First-principles data

## reaction SiCl* → Cl* + Si* on Mo/Si-terminated tetragonal MoSi2(110)
rev-vdW-DF2 results
remark: an earlier saddle may be higher
dTS(Si-Cl), breaking bond: 2.66 Å
ν_imag of the transition state (magnitude, slab frozen): 21 cm^-1
transition-state net Bader charge of the adsorbate: -0.31 e
ZPVE correction to the forward barrier height: -0.02 eV

## Si3Ge (P-4m2) with Ga on 1.04% of the Si sites (3.8×10²⁰ cm⁻³), ordered alloy, periodic array of neutral dopants, site beside 2 Si and 2 Ge, at the undoped r2SCAN lattice, site symmetry mm2, no spin-orbit coupling
r²SCAN results
remark: not checked against measurements; another form is close in energy, and other methods may prefer it
Fermi level depth below the valence band maximum (undoped host, rigid-band approximation, same hole concentration): 0.187 eV
electronic density of states at EF from the undoped band structure, held rigid with the same number of valence band holes: 3.4e+21 per eV per cm³

## bare NiAl(110), C atom (bonded to O and Ni, and to Ni of the surface; one of 2 alike) of intact adsorbed Ni(CO)4, coverage 1.08 per nm²
r2SCAN ΔSCF on r2SCAN+rVV10 geometries results
remark: not checked against measurements; partly dissociated, with a bond stretched by over 18%; at best metastable, as a reacted form is lower
binding-energy shift ΔEb of the C 1s photoemission peak after adding the work function of the surface without adsorbates, taking C attached to O and Ni in gas-phase Ni(CO)4 as zero: -3.12 eV
initial-state part of the C 1s shift (relative to C bonded to O and Ni in gaseous Ni(CO)4, after adding the adsorbate-free surface's work function): 0.30 eV
final-state (screening) part of the C 1s shift (relative to C bonded to O and Ni in gaseous Ni(CO)4, after adding the adsorbate-free surface's work function): -3.42 eV

## Si DB with three O nearest neighbours near the Si(001)/SiO2 interface (model #2), 2.6 Å into the amorphous SiO2 from interface 1, total charge 0, reaction: Si• + H2 → Si-H + H
LC-ωPBE + transition-state theory with a kT/h prefactor results
remark: one path at one site in one model; the reactants have a lower arrangement; the same calculation in HSE06 missed its lab check
log10 of the ZPE-corrected forward rate constant in s⁻¹ at 125 °C: 8.2
log10 of the ZPE-corrected forward rate constant in s⁻¹ at 400 °C: 10.4

## gaseous HCOCl, name: formyl chloride
ωB97X-D3(BJ) results
zero-point energy correction: 0.528 eV

## HfO2, tetragonal, S.G. P42/nmc, cation sites 6.25% Sc and 6.25% Ta, zero stress, one Hf28Sc2Ta2O64 special quasirandom structure (SQS)
r2SCAN+rVV10 results
remark: not checked against measurements
shortest cell edge in the pseudocubic setting: 5.042 Å
middle pseudocubic lattice parameter: 5.045 Å
maximum pseudocubic lattice parameter: 5.176 Å

## Sr5Al9 (R-3m), r2SCAN structure
PBEsol + Boltzmann transport with a constant mean free path results
remark: the same calculation in r2SCAN missed its lab check; so anisotropic that a polycrystal's value can lie far from the mean
ordinary low-field Hall coefficient RH for B ∥ a at 295 K (negative for electrons): 3.70 ×10⁻¹⁰ m³/C
low-field ordinary Hall coefficient RH at 295 K for B ∥ c: 3.06 ×10⁻¹⁰ m³/C
orientation-averaged normal Hall coefficient at 295 K (low field, negative for n-type conduction): 3.48 ×10⁻¹⁰ m³/C

## Zn at the Σ9 (221)[1-10] symmetric tilt grain boundary in fcc Cu, substituting for Cu, 2.61 solute atoms per nm²
r2SCAN + Landauer transport results
remark: this method missed its lab check on pure metals' clean boundaries; may not be converged
excess specific resistance relative to the clean boundary: -0.001 fΩ m²
resistance–area product (RA): 0.249 fΩ m²
1 − T̄ (T̄ = mean electron transmission probability): 22.1 %
area-normalised Landauer conductance, G/A: 0.8888 ×10¹⁵ S/m²

## non-crystalline InGaZnO4 carrying 6.9 OH per nm² of surface, O atom (bonded to Mo; accepting an H bond from O) of intact adsorbed MoO2Cl2, surface coverage 0.86 nm⁻²
r2SCAN ΔSCF on r2SCAN+rVV10 geometries results
remark: its lab check passed, but had no case like this; one small patch, and a learned potential made the glass; the surface is metastable, as it has a lower form; partly dissociated, with a bond stretched by over 18%; at best metastable, as a reacted form is lower; a bond of the surface opens
oxygen 1s ionisation energy referred to the adsorbate-free surface's vacuum level after calibration against a single measured line: 535.65 eV
XPS chemical shift of O 1s from the substrate component: 1.10 eV
initial-state component of the O 1s binding energy shift with respect to the substrate line: 1.23 eV
O 1s core-level shift from the substrate line (final-state part only): -0.13 eV

## Cl transfer from adsorbed Al(CH3CH(CH2)CH3)2Cl to the Al-terminated θ-CuAl2(001) surface (leaving adsorbed Al(CH3CH(CH2)CH3)2)
rev-vdW-DF2 results
remark: this method puts whole depositions too far uphill
reaction energy E_rxn, non-interacting separate adsorbates: 0.28 eV

## free-standing wz-ZnO(0001) (bulk space group P6_3mc, thickness of 3 cation layers), 2×2 cell (36 Å²), adsorbed ion pairs at 2 per cell, F⁻ on the positive face, H⁺ on the negative face
r2SCAN+rVV10 results
remark: not checked against measurements
mean bond length in cation plane 1 from the P+ surface: 2.020 Å
mean bond length in cation plane 2 from the P+ surface: 1.975 Å
mean bond length in cation plane 3 from the P+ surface: 1.956 Å

## the reaction HCl* → Cl* + H* on Si-terminated C54-TiSi2(111) precovered with 7.3 Cl per nm², 1.36 nm² cell
optB88-vdW//rev-vdW-DF2 results
remark: the same calculation in rev-vdW-DF2 missed its lab check on clean surfaces' barriers; the surface itself rearranges; an adsorbed state may be short-lived; the layer has a lower arrangement that the search missed; counts from the reactant's rearranged layer; the top may be too high, as its layer is in a higher form than the reactant's; may include a further rebuilding of the surface
ETS − E(separately adsorbed products): 1.39 eV